Calculated properties

formula & symmetry & functional & in-plane (ab) electron effective mass [mₑ] & electron effective mass along c [mₑ] & experiment \\
\hline
wurtzite GaN & P6_3mc, No. 186 & r²SCAN & 0.20 & 0.18 & electron mass = 0.2 m_e (wurtzite, in the basal plane, reflectance spectrum), electron mass = 0.2 m_e (along c) \\